Simulation summary

Recoil-free γ-ray resonance absorption by tin-119 in CsRbSnCl$_4$ (I4mm) was studied in r2SCAN+rVV10, where its isomer shift against CaSnO3 or SnO2 (Sn) equals 4.22 mm/s, its quadrupole splitting (Sn) equals 0.10 mm/s, its field gradient Vzz (Sn) equals -1.18 ×10²¹ V/m² and its field gradient's asymmetry (Sn) equals 0.00.

Within r²SCAN, recoil-free γ-ray resonance absorption by tin-119 in Mg$_{14}$CuSn (P$\bar{6}$m2) is found to have an isomer shift against CaSnO3 or SnO2 (Sn) of 2.25 mm/s, a quadrupole splitting (Sn) of -0.25 mm/s, a field gradient Vzz (Sn) of 2.98 ×10²¹ V/m² and a field gradient's asymmetry (Sn) of 0.00.

Within r²SCAN, recoil-free γ-ray resonance absorption by tin-119 in Pt$_5$Cu$_2$Sn (Pbam) is found to have an isomer shift against CaSnO3 or SnO2 (Sn) of 1.24 mm/s, a quadrupole splitting (Sn) of 0.75 mm/s, a field gradient Vzz (Sn) of -8.68 ×10²¹ V/m² and a field gradient's asymmetry (Sn) of 0.49.

The 119Sn Mössbauer spectrum of Y3RuPt2In2Sn (Amm2) was studied in r²SCAN, where its isomer shift against CaSnO3 or SnO2 (Sn) equals 1.69 mm/s, its quadrupole splitting (Sn) equals 0.18 mm/s, its field gradient Vzz (Sn) equals -2.04 ×10²¹ V/m² and its field gradient's asymmetry (Sn) equals 0.69.

Recoil-free γ-ray resonance absorption by tin-119 in MgSn (C2/m) was studied in r²SCAN, where its isomer shift against CaSnO3 or SnO2 (Sn) equals 2.36 mm/s, its quadrupole splitting (Sn) equals 1.16 mm/s, its field gradient Vzz (Sn) equals -13.5 ×10²¹ V/m² and its field gradient's asymmetry (Sn) equals 0.50.

Within r²SCAN, recoil-free γ-ray resonance absorption by tin-119 in Ti$_4$SnN$_2$Se (P$\bar{6}$m2) is found to have an isomer shift against CaSnO3 or SnO2 (Sn) of 2.05 mm/s, a quadrupole splitting (Sn) of 2.36 mm/s, a field gradient Vzz (Sn) of -28.5 ×10²¹ V/m² and a field gradient's asymmetry (Sn) of 0.00.

Recoil-free γ-ray resonance absorption by tin-119 in Ca$_4$Au$_3$Sn (R$\bar{3}$m) was studied in r²SCAN, where its isomer shift against CaSnO3 or SnO2 (Sn) equals 2.07 mm/s, its quadrupole splitting (Sn) equals -0.06 mm/s, its field gradient Vzz (Sn) equals 0.74 ×10²¹ V/m² and its field gradient's asymmetry (Sn) equals 0.00.

The 119Sn Mössbauer spectrum of Na3PaSn2Se6 (C2/m) was studied in r2SCAN+rVV10, where its isomer shift against CaSnO3 or SnO2 (Sn) equals 3.86 mm/s, its quadrupole splitting (Sn) equals 0.04 mm/s, its field gradient Vzz (Sn) equals -0.51 ×10²¹ V/m² and its field gradient's asymmetry (Sn) equals 0.56.

Within r2SCAN+rVV10, recoil-free γ-ray resonance absorption by tin-119 in KCrSnTe$_3$ (P2$_1$/m) is found to have an isomer shift against CaSnO3 or SnO2 (Sn) of 2.91 mm/s, a quadrupole splitting (Sn) of 1.02 mm/s, a field gradient Vzz (Sn) of -12.3 ×10²¹ V/m² and a field gradient's asymmetry (Sn) of 0.11.

Within r2SCAN+rVV10, the 119Sn Mössbauer spectrum of La2SnBi5 (Cmmm) is found to have an isomer shift against CaSnO3 or SnO2 (Sn) of 2.67 mm/s, a quadrupole splitting (Sn) of -1.41 mm/s, a field gradient Vzz (Sn) of 17.0 ×10²¹ V/m² and a field gradient's asymmetry (Sn) of 0.02.

Within r2SCAN+rVV10, recoil-free γ-ray resonance absorption by tin-119 in MnSn$_2$I$_6$ (P$\bar{3}$1m) is found to have an isomer shift against CaSnO3 or SnO2 (Sn) of 4.05 mm/s, a quadrupole splitting (Sn) of -0.09 mm/s, a field gradient Vzz (Sn) of 1.07 ×10²¹ V/m² and a field gradient's asymmetry (Sn) of 0.01.

The 119Sn Mössbauer spectrum of TlScSn2Cl8 (P-1) was studied in r2SCAN+rVV10, where its isomer shift against CaSnO3 or SnO2 (Sn) equals 3.98 mm/s, its quadrupole splitting (Sn) equals 1.21 mm/s, its field gradient Vzz (Sn) equals -14.3 ×10²¹ V/m² and its field gradient's asymmetry (Sn) equals 0.41.